{"compound": "Al5NAs4", "space_group": "Cm", "system": "(010) facet, 7.7 Å film", "method": "PET-MAD-S 1.6 (machine-learned potential)", "surface energy σ [J m⁻²]": 0.69}
{"compound": "VMn2Al5", "space_group": "I4/mmm", "system": "(100) surface, 9.5 Å film", "method": "BEEF-vdW", "magnetization M [μB/atom]": 0.67}